Simulation summary

When brannerite-type CdV2O6 (C2/m) is calculated with r2SCAN shifted to the HSE06 gap, the onset of direct absorption at 1 per μm is 3.77 eV, the theoretical onset above band gap is 0.08 eV, the onset of direct absorption at 10 per μm is 4.21 eV, the direct absorption at 589 nm is 0.00 per μm and the efficiency of an ideal solar cell 0.5 μm thick by direct absorption is 0.3 %. We ran r2SCAN shifted to the HSE06 gap on trigonal GaPaSnO6 (P-31c) and found that its onset of direct absorption at 1 per μm is 4.89 eV, its theoretical onset above band gap is 0.18 eV, its onset of direct absorption at 10 per μm is 5.59 eV, its direct absorption at 589 nm is 0.00 per μm and its efficiency of an ideal solar cell 0.5 μm thick by direct absorption is 0.0 %.